{"formula": "(Be, Sn) co-doped layered hexagonal AlN with 25% Be and 25% Sn on the cation sites, layers held flat", "case": "stress-free, one quasi-random Al24Be12Sn12N48 cell", "xc": "HSE06 on r2SCAN+rVV10 geometries", "remark": "not checked against measurements", "relative energy (wurtzite phase = 0) [meV per formula unit]": 300.7}
{"formula": "zinc blende Al0.67Sc0.33N with Hf on 4.17% of the cation sites and C on 4.17% of the anion sites", "case": "stress-free, one quasi-random Al30Sc16Hf2C2N46 cell", "xc": "GGA-PBEsol", "remark": "not checked against measurements", "relative energy (wurtzite phase = 0) [meV per formula unit]": 123.0}
{"formula": "B1-phase AlN with Be occupying 12.5% and Sn occupying 12.5% of cation sites", "case": "stress-free, one quasi-random Al36Be6Sn6N48 cell", "xc": "HSE06 on r2SCAN+rVV10 geometries", "remark": "the same calculation in r2SCAN+rVV10 missed its lab check", "relative energy (wurtzite phase = 0) [meV per formula unit]": 385.5}
{"formula": "sphalerite-type AlN with In and La occupying 12.5% and 12.5% of the cation sublattice, respectively", "case": "stress-free, one quasi-random Al36In6La6N48 cell", "xc": "GGA-PBEsol", "remark": "not checked against measurements", "relative energy (wurtzite phase = 0) [meV per formula unit]": 46.4}
{"formula": "(Li, Hf) co-doped layered hexagonal GaN with 8.33% Li and 16.7% Hf on the cation sites, layers held flat", "case": "stress-free, one quasi-random Ga36Hf8Li4N48 cell", "xc": "HSE06 on r2SCAN+rVV10 geometries", "remark": "not checked against measurements", "relative energy (wurtzite phase = 0) [meV per formula unit]": 266.2}
{"formula": "yttrium-doped rocksalt ZnO, dopant site fraction 8.33%, compensating cation-vacancy site fraction 4.17%", "case": "stress-free, one quasi-random Zn42Y4O48 cell", "xc": "r2SCAN+rVV10", "remark": "this method missed its lab check", "relative energy (wurtzite phase = 0) [meV per formula unit]": 80.8}
{"formula": "B1-phase GaN with Li occupying 8.33% and Zr occupying 16.7% of cation sites", "case": "stress-free, one quasi-random Ga36Zr8Li4N48 cell", "xc": "DFT-LDA", "remark": "the same calculation in r2SCAN+rVV10 missed its lab check", "relative energy (wurtzite phase = 0) [meV per formula unit]": 437.9}
{"formula": "sphalerite-type AlN with Mg and Hf occupying 12.5% and 12.5% of the cation sublattice, respectively", "case": "stress-free, one quasi-random Al36Mg6Hf6N48 cell", "xc": "r2SCAN meta-GGA", "remark": "not checked against measurements", "relative energy (wurtzite phase = 0) [meV per formula unit]": 113.4}
{"formula": "NaCl-type Al0.75Sc0.25N with calcium substituting for 4.17% of the cations and oxygen for 4.17% of the anions", "case": "stress-free, one quasi-random Al34Sc12Ca2N46O2 cell", "xc": "r2SCAN+rVV10", "remark": "this method missed its lab check", "relative energy (wurtzite phase = 0) [meV per formula unit]": 184.6}
{"formula": "zinc blende AlN with Zn on 4.17% of the cation sites and O on 4.17% of the anion sites", "case": "stress-free, one quasi-random Al46Zn2N46O2 cell", "xc": "r2SCAN meta-GGA", "remark": "not checked against measurements", "relative energy (wurtzite phase = 0) [meV per formula unit]": 44.1}
{"formula": "anion-site S-doped (4.17%) layered hexagonal ZnO, constrained flat", "case": "stress-free, Zn48O46S2 cell", "xc": "HSE06 on r2SCAN+rVV10 geometries", "remark": "not checked against measurements", "relative energy (wurtzite phase = 0) [meV per formula unit]": 153.0}
{"formula": "B1-phase AlN with Be occupying 25% and Si occupying 25% of cation sites", "case": "stress-free, one quasi-random Al24Be12Si12N48 cell", "xc": "HSE06 on r2SCAN+rVV10 geometries", "remark": "the same calculation in r2SCAN+rVV10 missed its lab check", "relative energy (wurtzite phase = 0) [meV per formula unit]": 533.6}